InBiSe (space group P21/m) by rVV10 → bulk modulus B 19 GPa
Zn3PI3 (space group Pm) by PBEsol → bulk modulus B 29 GPa
La2AgCu (space group Amm2) by PBEsol → bulk modulus B 53 GPa
CaAl2TiO6 (space group R3) by PBEsol → bulk modulus B 186 GPa
TaVCrRu (space group P4mm) by MACE-MPA-0 (machine-learned potential) → bulk modulus B 252 GPa
AgAlSiTeSe3 (space group P1) by PBEsol → bulk modulus B 37 GPa
Ir4NiPd3Si4 (space group I-42m) by r2SCAN → bulk modulus B 202 GPa
Ta3Cd (space group Cmmm) by PET-OMAD-S (machine-learned potential) → bulk modulus B 150 GPa